Compound & Symmetry & Case & Theory & Remark & Result \\
\hline
aluminum & No. 225 & Ti-F pair (Ti on Al's site and F off-centre on a vacant Al site), supercell, N_sites = 108 & PBEsol on rescaled r2SCAN geometries & the same calculation in r2SCAN missed its lab check on indium's pairs in Cu and Ag; may include binding to the vacancy beside F; the interaction reaches far, so further shells and periodic images may matter; may not be converged with the k-mesh & binding energy (of the most stable configuration found, positive if they attract) 0.101 eV \\
Be and Ti co-doped wurtzite AlN (4.17% and 4.17% of cation sites, respectively) & - & fully relaxed, single Al₄₄Be₂Ti₂N₄₈ SQS & DFT (PBEsol) & the same calculation in r2SCAN+rVV10 missed its lab check & optical permittivity perpendicular to c 4.75; optical permittivity along c 5.04 \\